Computed values

compound; case; theory; remark; result
gas-phase reaction Ti(NMe2)3(OiPr) → Ti(NMe2)3(OH) + propene; -; r²SCAN-D4//PBE0-D3(BJ); not checked against measurements; enthalpy of activation, ΔH‡, at T = 298 K for one step 241.6 kJ mol⁻¹
gas-phase reaction ScCp3 + H2O → ScCp2(OH) + CpH; -; r²SCAN-D4//PBE0-D3(BJ); "not checked against measurements; the reactants first form a complex; the barrier from the reactants' complex may be much higher"; enthalpy of activation, ΔH‡, at T = 298 K for a single step, with separated reactants as the zero of enthalpy -36.2 kJ mol⁻¹
gas-phase reaction SiH3(NHMe) → SiH2 + MeNH2; -; ωB97M-V//PBE0-D3(BJ); not checked against measurements; "enthalpy of activation, ΔH‡, at T = 298 K for one step 288.1 kJ mol⁻¹; single-step barrier height in Gibbs free energy at 298 K and 1 bar 290 kJ mol⁻¹; single-step barrier height in Gibbs free energy at 500 K and 1 bar 291 kJ mol⁻¹; single-step barrier height in Gibbs free energy at 700 K and 1 bar 292 kJ mol⁻¹"
gas-phase reaction between MoO₂Cl₂ and SiH₄ yielding the addition product MoH(O)(SiH₃O)Cl₂; -; r²SCAN-D4//ωB97X-D3(BJ); not checked against measurements; Δ‡H at 298 K (singlet PES, referenced to separated reactants) 78.2 kJ mol⁻¹
protolytic cleavage of a ligand from NbF₅ by CH₃CH(CH₃)OH yielding Nb(CH₃CH(CH₃)O)F₄ and HF in the gas phase; -; PBE0-D3(BJ)//ωB97X-D3(BJ); "the same calculation in ωB97M-V missed its lab check on activation energies; the saddle lies below the separated products"; Δ‡H at 298 K (singlet PES, referenced to separated reactants) -10.2 kJ mol⁻¹
gas-phase conversion of HfI₄ to HfClI₃ via protonolysis by HCl with release of HI; -; CCSD(T)//ωB97X-D3(BJ); "the same calculation in ωB97M-V missed its lab check on activation energies; its basis overbinds saddles with such heavy atoms, so the barrier is probably too low"; Δ‡H at 298 K (singlet PES, referenced to separated reactants) 26.9 kJ mol⁻¹
formation of CoH(OH)(CO)₃ from Co(CO)₃ and H₂O by gas-phase oxidative addition; -; PBE0-D3(BJ)//ωB97X-D3(BJ); the same calculation in ωB97M-V missed its lab check on activation energies; enthalpic barrier at 298 K from infinitely separated reactants along the doublet reaction path 101.7 kJ mol⁻¹
gas-phase reaction HCl + cyclo[NHSiH2NHSiH2] → NH2SiH2NHSiH2Cl; "second reactant: a molecular model of a silazane ring of two Si; surface modeled: silicon nitride"; PBE0-D3(BJ)//ωB97X-D3(BJ); "not checked against measurements; a structure keeps a stray imaginary mode"; Δ‡H at 298 K (singlet PES, referenced to separated reactants) 11.4 kJ mol⁻¹
gas-phase reaction WCl6 + SiH4 → WHCl5 + SiH3Cl; -; CCSD(T)//ωB97M-V; not checked against measurements; enthalpy of activation, ΔH‡, at T = 298 K for a single step, with separated reactants as the zero of enthalpy 89.3 kJ mol⁻¹
the gas-phase reaction SiF4 + NH3 → SiF3(NH2) + HF; -; ωB97M(2)//PBE0-D3(BJ); "not checked against measurements; the barrier from the reactants' complex may be much higher"; enthalpy of activation, ΔH‡, at T = 298 K for a single step, with separated reactants as the zero of enthalpy 107.2 kJ mol⁻¹
gas-phase reaction PdCp(allyl) + NH3 → PdCp(NH2) + propene; -; ωB97M-V//PBE0-D3(BJ); "not checked against measurements; the saddle lies below the separated products; the barrier from the reactants' complex may be much higher"; "enthalpy of activation, ΔH‡, at T = 298 K for a single step, with separated reactants as the zero of enthalpy 105.7 kJ mol⁻¹; ΔG‡ (298 K, 1 bar), one step, relative to separated reactants 150 kJ mol⁻¹; ΔG‡ (500 K, 1 bar), one step, relative to separated reactants 181 kJ mol⁻¹; ΔG‡ (700 K, 1 bar), one step, relative to separated reactants 212 kJ mol⁻¹"
the gas-phase reaction Hf(NEt2)4 + H2O → Hf(NEt2)3(OH) + HNEt2; -; ωB97M-V//PBE0-D3(BJ); "not checked against measurements; the reactants first form a complex; the barrier from the reactants' complex may be much higher"; "enthalpy of activation, ΔH‡, at T = 298 K for a single step, with separated reactants as the zero of enthalpy -26.1 kJ mol⁻¹; ΔG‡ (298 K, 1 bar), one step, relative to separated reactants 23 kJ mol⁻¹; ΔG‡ (500 K, 1 bar), one step, relative to separated reactants 57 kJ mol⁻¹; ΔG‡ (700 K, 1 bar), one step, relative to separated reactants 90 kJ mol⁻¹"
gas-phase reaction CH3C(O)OH + cyclo[OSiH2OSiH2] → CH3C(O)OSiH2OSiH2OH; "second reactant: a molecular model of a siloxane ring of two Si; surface modeled: silica"; PBE0-D3(BJ)//ωB97X-D3(BJ); not checked against measurements; Δ‡H at 298 K (singlet PES, referenced to separated reactants) -37.8 kJ mol⁻¹
oxygen atom transfer between RuO₄ and CO to give RuO₃ and CO₂ in the gas phase; -; ωB97M-V//ωB97X-D3(BJ); "this method missed its lab check on activation energies; spin-contaminated; a far lower saddle may exist"; Δ‡H at 298 K (singlet PES, referenced to separated reactants) 107.7 kJ mol⁻¹
gas-phase reaction AlH2(OtBu) → AlH2(OH) + Me2C=CH2; -; ωB97M(2)//PBE0-D3(BJ); not checked against measurements; enthalpy of activation, ΔH‡, at T = 298 K for one step 249.8 kJ mol⁻¹
gas-phase reaction SiMe3(NEt2) → SiMe3(NHEt) + C2H4; -; PBE0-D3(BJ); not checked against measurements; "enthalpy of activation, ΔH‡, at T = 298 K for one step 272.1 kJ mol⁻¹; activation entropy ΔS‡ at T = 298 K and p = 1 bar for a single step -4 J/(mol K)"
the gas-phase oxidative addition Rh(CH2CHCH2)(CO)2 + H2O → RhH(CH2CHCH2)(OH)(CO)2; -; CCSD(T)//ωB97X-D3(BJ); "the same calculation in ωB97M-V missed its lab check on activation energies; its basis overbinds saddles with such heavy atoms, so the barrier is probably too low"; Δ‡H at 298 K (singlet PES, referenced to separated reactants) 170.0 kJ mol⁻¹
gas-phase reaction SnH3(vinyl) → SnH2 + C2H4; -; PBE0-D3(BJ); not checked against measurements; "enthalpy of activation, ΔH‡, at T = 298 K for one step 209.5 kJ mol⁻¹; activation entropy ΔS‡ at T = 298 K and p = 1 bar for a single step -2 J/(mol K)"
gas-phase reaction ZnH(NEtMe) → Zn + HNEtMe; -; ωB97M-V//PBE0-D3(BJ); "not checked against measurements; spin-contaminated"; "enthalpy of activation, ΔH‡, at T = 298 K for one step 258.1 kJ mol⁻¹; single-step barrier height in Gibbs free energy at 298 K and 1 bar 257 kJ mol⁻¹; single-step barrier height in Gibbs free energy at 500 K and 1 bar 256 kJ mol⁻¹; single-step barrier height in Gibbs free energy at 700 K and 1 bar 256 kJ mol⁻¹"
protolytic cleavage of a ligand from TiI₄ by (CH₃)₂NNH₂ yielding Ti(CH₃N(CH₃)NH)I3 and HI in the gas phase; -; ωB97M-V//ωB97X-D3(BJ); this method missed its lab check on activation energies; Δ‡H at 298 K (singlet PES, referenced to separated reactants) -8.3 kJ mol⁻¹
gas-phase reaction AsF3 + H2O → AsF2(OH) + HF; -; r²SCAN-D4//PBE0-D3(BJ); "not checked against measurements; the barrier from the reactants' complex may be much higher"; enthalpy of activation, ΔH‡, at T = 298 K for a single step, with separated reactants as the zero of enthalpy 60.3 kJ mol⁻¹
gas-phase reaction NH3 + SiCl(OSiH3)3 → HCl + Si(NH2)(OSiH3)3; "second reactant: a molecular model of a chloride; surface modeled: silica"; PW6B95-D3(BJ)//ωB97X-D3(BJ); "not checked against measurements; the saddle lies below the separated products"; Δ‡H at 298 K (singlet PES, referenced to separated reactants) 29.6 kJ mol⁻¹
the gas-phase reaction Nb(NMe2)5 + HF → NbF(NMe2)4 + HNMe2; -; r²SCAN-D4//PBE0-D3(BJ); "not checked against measurements; the reactants first form a complex; the barrier from the reactants' complex may be much higher"; enthalpy of activation, ΔH‡, at T = 298 K for a single step, with separated reactants as the zero of enthalpy -55.4 kJ mol⁻¹
gas-phase conversion of PtCl₂(CO)₂ to PtClI(CO)₂ via protonolysis by HI with release of HCl; -; r²SCAN-D4//ωB97X-D3(BJ); the same calculation in ωB97M-V missed its lab check on activation energies; Δ‡H at 298 K (singlet PES, referenced to separated reactants) 34.8 kJ mol⁻¹
ligand redistribution RhCl₃(g) + Si₂H₆(g) → RhHCl₂(g) + SiH₃SiH₂Cl(g); -; r²SCAN-D4//ωB97X-D3(BJ); "not checked against measurements; a ground state's spin is unsure"; ΔH‡ (298 K, triplet path, vs. separated reactants) -78.8 kJ mol⁻¹
the gas-phase reaction SiMe(NMe2)3 + HF → SiMeF(NMe2)2 + HNMe2; -; CCSD(T)//PBE0-D3(BJ); "not checked against measurements; the barrier from the reactants' complex may be much higher"; enthalpy of activation, ΔH‡, at T = 298 K for a single step, with separated reactants as the zero of enthalpy 24.4 kJ mol⁻¹
the gas-phase reaction Mo(NEt2)4 → Mo(NHEt)(NEt2)3 + C2H4; -; ωB97M-V//PBE0-D3(BJ); not checked against measurements; "enthalpy of activation, ΔH‡, at T = 298 K for one step 275.1 kJ mol⁻¹; single-step barrier height in Gibbs free energy at 298 K and 1 bar 274 kJ mol⁻¹; single-step barrier height in Gibbs free energy at 500 K and 1 bar 272 kJ mol⁻¹; single-step barrier height in Gibbs free energy at 700 K and 1 bar 270 kJ mol⁻¹"
gas-phase reaction TiCp2Et2 → TiCp2HEt + C2H4; -; ωB97M-V//PBE0-D3(BJ); not checked against measurements; "enthalpy of activation, ΔH‡, at T = 298 K for one step 132.1 kJ mol⁻¹; single-step barrier height in Gibbs free energy at 298 K and 1 bar 133 kJ mol⁻¹; single-step barrier height in Gibbs free energy at 500 K and 1 bar 135 kJ mol⁻¹; single-step barrier height in Gibbs free energy at 700 K and 1 bar 137 kJ mol⁻¹"
the gas-phase abstraction Ir(MeCp)(cod) + H → Ir(cyclo[C(CH2)CHCHCHCH])(cod) + H2; cod: 1,5-cyclooctadiene; PW6B95-D3(BJ)//ωB97X-D3(BJ); the same calculation in ωB97M-V missed its lab check on activation energies; enthalpic barrier at 298 K from infinitely separated reactants along the doublet reaction path 17.7 kJ mol⁻¹
gas-phase reaction MoOF4 + Si(NH2)4 → Mo(NHSi(NH2)3)(OH)F4; "second reactant: a molecular model of an amino group; surface modeled: silicon nitride"; PBE0-D3(BJ)//ωB97X-D3(BJ); "not checked against measurements; another of the model's groups binds in the highest saddle, which may lie too low; part of the path wasn't followed, so the barrier may be higher"; Δ‡H at 298 K (singlet PES, referenced to separated reactants) 76.9 kJ mol⁻¹
gas-phase reaction InMe2(dmp) + HF → InMeF(dmp) + CH4; dmp: 3-dimethylaminopropyl; ωB97M(2)//PBE0-D3(BJ); "not checked against measurements; the barrier from the reactants' complex may be much higher"; enthalpy of activation, ΔH‡, at T = 298 K for a single step, with separated reactants as the zero of enthalpy 21.2 kJ mol⁻¹
gas-phase reaction B(iPr)3 → BH(iPr)2 + propene; -; r²SCAN-D4//PBE0-D3(BJ); the same calculation in ωB97M-V missed its lab check; enthalpy of activation, ΔH‡, at T = 298 K for one step 122.5 kJ mol⁻¹